Calculated properties

According to r²SCAN + SOC, electrons in γ-In2Se3 (space group P61) has a (PF/τ)_max (900 K, abs(S) ≥ 100 μV/K) of 8.2 ×10¹⁰ W/(m K² s).
At the r²SCAN + SOC level, holes in AlSiSe (space group R-3m) shows a (PF/τ)_max (600 K, abs(S) ≥ 100 μV/K) of 23 ×10¹⁰ W/(m K² s).
According to HSE06 + SOC, holes in CuC3N3H4Br (space group P-1) (remark: The holes are so heavy that they may hop rather than move in bands, which the calculation assumes) has a max. power factor/τ (T = 300 K) of 8.2 ×10¹⁰ W/(m K² s), a max. power factor/τ (T = 600 K) of 8.1 ×10¹⁰ W/(m K² s) and a max. power factor/τ (T = 900 K) of 7.4 ×10¹⁰ W/(m K² s).
According to HSE06 + SOC, electrons in palladium copper nitride (PdCu3N) (space group Pm-3m) has a max. power factor/τ (T = 300 K) of 15 ×10¹⁰ W/(m K² s), a max. power factor/τ (T = 600 K) of 33 ×10¹⁰ W/(m K² s) and a max. power factor/τ (T = 900 K) of 57 ×10¹⁰ W/(m K² s).
According to HSE06 + SOC, holes in Cu2HgGeTe2S2 (space group Fmm2) has a (PF/τ)_max (300 K, abs(S) ≥ 100 μV/K) of 7.4 ×10¹⁰ W/(m K² s).
According to HSE06 + SOC, electrons in Ca-Mg-Bi compound Ca2MgBi2 (space group Cmc21) has a max. power factor/τ (T = 600 K) of 13 ×10¹⁰ W/(m K² s) and a max. power factor/τ (T = 900 K) of 24 ×10¹⁰ W/(m K² s).
At the HSE06 + SOC level, electrons in ordered Ba0.8Sr0.2SnO3 (space group P4/mmm) shows a max. power factor/τ (T = 300 K) of 1.9 ×10¹⁰ W/(m K² s), a max. power factor/τ (T = 600 K) of 5.0 ×10¹⁰ W/(m K² s) and a max. power factor/τ (T = 900 K) of 8.2 ×10¹⁰ W/(m K² s).
At the HSE06 + SOC level, holes in GeSb2Se4 (space group R-3m) shows a max. power factor/τ (T = 900 K) of 78 ×10¹⁰ W/(m K² s).
At the HSE06 + SOC level, holes in Sn2SiS4 (space group P21/c) shows a max. power factor/τ (T = 900 K) of 29 ×10¹⁰ W/(m K² s).
At the HSE06 + SOC level, electrons in barium zinc oxide (Ba2ZnO3) (space group C2/c) shows a max. power factor/τ (T = 300 K) of 5.1 ×10¹⁰ W/(m K² s), a max. power factor/τ (T = 600 K) of 15 ×10¹⁰ W/(m K² s) and a max. power factor/τ (T = 900 K) of 26 ×10¹⁰ W/(m K² s).
According to r²SCAN + SOC, electrons in WMo2Se2S4 (space group P3m1) (remark: The undoped crystal's own electrons and holes change the coefficient by 10 μV/K or more up to 10¹⁹ per cm³ at 900 K, and the second set's often at heavier doping and lower temperature too. Those values hang on the gap, and on giving electrons and holes the same relaxation time. r2SCAN usually makes a gap too narrow. HSE06 gives these bands a gap of 1.08 eV) has a max. power factor/τ (T = 300 K) of 6.8 ×10¹⁰ W/(m K² s), a max. power factor/τ (T = 600 K) of 17 ×10¹⁰ W/(m K² s) and a max. power factor/τ (T = 900 K) of 27 ×10¹⁰ W/(m K² s).
At the HSE06 + SOC level, electrons in PtSi3P2 (space group P1) shows a max. power factor/τ (T = 300 K) of 16 ×10¹⁰ W/(m K² s), a max. power factor/τ (T = 600 K) of 44 ×10¹⁰ W/(m K² s) and a max. power factor/τ (T = 900 K) of 70 ×10¹⁰ W/(m K² s).